Computed values

| Compound | System | Functional | Remark | Energy change on moving the solute from a substitutional site in bulk IrAl to the most stable segregation site [eV] |
|---|---|---|---|---|
| Σ3 (112)[11̄0] symmetric tilt CSL boundary in CsCl-type IrAl with Ir substituted by Cu | 1 solute atom per 0.88 nm² | r²SCAN | not checked against measurements | -0.54 |
| P substituting for Ir at the metastable form of the coincidence interface of IrAl(110) with O-terminated α-quartz SiO2(0001) | one solute per 1.27 nm² of interface, lattice-matched at 10:6 surface cells with a 0° twist, mismatch strain of 1.4% and -0.6% taken up by SiO₂ | r²SCAN | not checked against measurements; an idealized interface, with no sites tried inside the SiO2; the partner has distorted; the clean interface may be only metastable; the host has moments that may be an artifact | -5.69 |